DFT results

compound; symmetry; method; total energy with respect to the R3m structure [meV per atom]
3C-silicon carbide; F-43m; GFN1-xTB (tight binding); -12.22